Computed values

Task: estimate the TPSS result for Ba₂BiCaO₆ (R3̄, #148).
Answer: density of states within about 0.4 eV of the Fermi level 0.821 states/eV per atom

Q: What does HSE06 give for a neutral silver antisite on the aluminum site in Ag₆Al (R3̄, #148) (periodic cell with 28 atoms)?
A: The density of states within about 0.4 eV of the Fermi level is 0.237 states/eV per atom.

Task: estimate the r2SCAN result for an iron dopant on an aluminum site in MoSi2-type AlAu₂ (1 of 9 replaced).
Answer: density of states within about 0.4 eV of the Fermi level 0.252 states/eV per atom, spin polarisation near the Fermi level -7.92 %, net spin moment of the cell 3.694 μB and largest spin moment on one atom 3.375 μB

Q: What does HSE03 give for N substituting for S (site 1 of 2) in Y4SiSeS2 (P2/m) (12.5% N)?
A: The density of states within about 0.4 eV of the Fermi level is 0.272 states/eV per atom.

Task: estimate the revTPSS result for a neutral antimony antisite on the platinum site in MgPdPt₄Sb (P4/mmm, #123) (periodic cell with 28 atoms).
Answer: density of states within about 0.4 eV of the Fermi level 0.338 states/eV per atom

Q: What does AM05 give for a neutral V vacancy (site 4 of 5) in V11Mo (Immm) (24-atom cell)?
A: The density of states within about 0.4 eV of the Fermi level is 1.506 states/eV per atom.

Q: What does r2SCAN give for a manganese dopant on an aluminum site (site 1 of 3) in Al₅Mo (P6₃22, #182) (1 of 30 replaced)?
A: The density of states within about 0.4 eV of the Fermi level is 0.244 states/eV per atom, the spin polarisation near the Fermi level is 13.71 %, the net spin moment of the cell is 4.615 μB and the largest spin moment on one atom is 3.794 μB.

Task: estimate the r2SCAN+rVV10 result for beta1-AlCu₃.
Answer: density of states within about 0.4 eV of the Fermi level 0.262 states/eV per atom

Q: What does PBEsol give for TiCoGe (P31m)?
A: The density of states within about 0.4 eV of the Fermi level is 0.781 states/eV per atom, the spin polarisation near the Fermi level is 2.29 % and the largest spin moment on one atom is 0.120 μB.

Task: estimate the r2SCAN result for a neutral missing silicon atom (next to 6 Ti and 3 Zr) in SiTiZr (P31m, #157) (periodic cell with 27 atoms).
Answer: density of states within about 0.4 eV of the Fermi level 0.835 states/eV per atom

Q: What does PBEsol give for a mercury dopant on a gold site in Al₄AuGa₂La (P4/mmm, #123) (with 12.5% mercury) (remark: doubtful)?
A: The density of states within about 0.4 eV of the Fermi level is 0.313 states/eV per atom.

Task: estimate the vdW-DF3-opt1 result for an iodine dopant on a sulfur site (next to 2 Cu and 2 Ge) in copper germanium sulphide (Imm2, #44) (1 of 15 replaced).
Answer: density of states within about 0.4 eV of the Fermi level 0.157 states/eV per atom

Task: estimate the WC result for AlCuZr (P31m, #157).
Answer: density of states within about 0.4 eV of the Fermi level 0.537 states/eV per atom

Task: estimate the r2SCAN result for O₁₀Os₃P₂Ru (C2/m, #12).
Answer: density of states within about 0.4 eV of the Fermi level 0.115 states/eV per atom and energy of mixing from Os2PO5 and Ru2PO5 in the I41/amd structure -3.780 meV/atom

Q: What does PBEsol give for Ge substituting for In in Ti5In2N3 (R-3m) (1 in 8)?
A: The density of states within about 0.4 eV of the Fermi level is 0.515 states/eV per atom.

Q: What does r2SCAN+SOC give for an antimony dopant on a bismuth site in Bi₃Zr₄ (I4̄3d, #220) (1 of 12 replaced)?
A: The density of states within about 0.4 eV of the Fermi level is 0.730 states/eV per atom.

Task: estimate the PBEsol result for a neutral missing strontium atom (next to 3 Ca and 9 Sr) in ordered Sr₀.₃₇₅Ca₀.₆₂₅ (R3̄m, #166) (periodic cell with 32 atoms).
Answer: density of states within about 0.4 eV of the Fermi level 1.231 states/eV per atom

Q: What does r2SCAN+D3(BJ)-ATM give for Ge₂La₅Te (Fmmm, #69)?
A: The density of states within about 0.4 eV of the Fermi level is 1.070 states/eV per atom.

Task: estimate the r2SCAN+SOC result for C₂Hf₄Si (P2₁/m, #11).
Answer: density of states within about 0.4 eV of the Fermi level 0.370 states/eV per atom

Task: estimate the optB86b-vdW result for a tungsten dopant on a tantalum site in HfSeTa (P4/nmm, #129) (1 of 8 replaced).
Answer: density of states within about 0.4 eV of the Fermi level 0.524 states/eV per atom

Q: What does r2SCAN give for the neutral gallium self-interstitial in Ga₄La₂PtZn₃ (P4̄m2, #115) (periodic cell with 30 atoms)?
A: The density of states within about 0.4 eV of the Fermi level is 0.329 states/eV per atom.

Task: estimate the HSE06 result for a neutral missing sulfur atom (site 2 of 2) in AsGeLa₄S₂ (P2/m, #10) (periodic cell with 32 atoms).
Answer: density of states within about 0.4 eV of the Fermi level 0.306 states/eV per atom

Q: What does r2SCAN give for Mg4In5Ga (P-1)?
A: The density of states within about 0.4 eV of the Fermi level is 0.365 states/eV per atom.

Q: What does r2SCAN give for a neutral missing zinc atom in NTi₃Zn₂ (P4₁32, #213) (periodic cell with 24 atoms)?
A: The density of states within about 0.4 eV of the Fermi level is 0.906 states/eV per atom.